DFT results

When I6InNaSr2 (space group R3, no. 146) is calculated with r²SCAN, the density is 3.936 g/cm³, the average nearest-neighbor distance ⟨dNN⟩ is 3.272 Å, the cell parameter a is 8.361 Å, the c is 22.46 Å and the average distance from I to its 4 nearest neighbors is 3.338 Å.
When ordered Mg0.5Zn0.5Te (space group P-4m2, no. 115) (+1% equibiaxial strain in (100)) is calculated with DFT-LDA, the energy relative to the unstrained structure is 1.387 meV atom⁻¹ and the mean biaxial stress (tension positive) is 0.834 GPa.